Calculated properties

Pd6Ga2B [Fm-3m] by r²SCAN → imaginary part of the interband dielectric function at 0.5 eV 14, imaginary part of the interband dielectric function at 0.75 eV 11, imaginary part of the interband dielectric function at 1 eV 20, imaginary part of the interband dielectric function at 1.25 eV 49, imaginary part of the interband dielectric function at 1.5 eV 53, imaginary part of the interband dielectric function at 2 eV 26
orthorhombic Cu5AlSi2 [Pbam, orthorhombic] by r²SCAN → imaginary part of the interband dielectric function at 0.5 eV 70, imaginary part of the interband dielectric function at 0.75 eV 61, imaginary part of the interband dielectric function at 1 eV 49, imaginary part of the interband dielectric function at 1.25 eV 36, imaginary part of the interband dielectric function at 1.5 eV 26, imaginary part of the interband dielectric function at 2 eV 14